DFT results

Calculations on an O atom (neighbours Ga at 1.85 Å (which has 4 O), Ga at 1.97 Å (5 O), In at 2.07 Å (4 O)) in amorphous In-Ga oxide (In:Ga = 1:5) (defect-free, quenched sample 7, 1 eV broadening, energy scale calibrated to ZnO's measured peak) with r²SCAN with a full core hole (remark: not checked against measurements; a learned potential made the glass) yield an O K-edge absorption intensity at the top of peak 1 of 2 (as a cross section) of 1.20 Mb and an O K-edge XAS peak cross-section (peak 2 of 2) of 0.81 Mb.
Calculations on an O atom (bonded to 2 In and 2 Zn; 3.64 Å from the defect) at interstitial H (charge -1; as a hydroxyl; nearest metals In at 2.4 Å, In at 2.5 Å, Zn at 2.6 Å, Zn at 2.8 Å and In at 3.0 Å) in amorphous oxide of In and Zn in the atomic ratio 1:3 with LAK on r²SCAN geometries (remark: such values missed their lab check; a learned potential made the glass; it may ionize in a larger cell; metals trap two of the electrons, and in HSE06 such forms are almost never as stable as charge +1) yield a ¹⁷O quadrupolar coupling constant C_Q of 3.29 MHz.
With r²SCAN+rVV10, we obtain for monoclinic (P21/c) Hf0.5Zr0.5O2 with Ag on 6.25% of the cation sites and compensating vacancies on 4.69% of the O sites (stress-free, one quasi-random Hf15Zr15Ag2O61 cell) (remark: not checked against measurements) an average high-frequency dielectric constant ε∞ of 4.72.
With RPBE//rev-vdW-DF2, we obtain for Hf(NH₂)I₃* → Hf(NH₂)I₂* + I* on Hf/N-terminated HfN(100) an intrinsic activation energy of the surface step, from the adsorbed reactant of 0.56 eV.